Mg8MnIn7F40 [No. 5], (010) surface by r²SCAN -> surface energy σ 0.50 J/m2
ZrFeIr [No. 74], (103) surface by r²SCAN -> surface energy σ 2.47 J/m2
CaMg12Zn23O36 [No. 8], (001) surface by r²SCAN -> surface energy σ 1.11 J/m2
HfTi12Sn3O32 [No. 5], (011) surface by r²SCAN -> surface energy σ 1.19 J/m2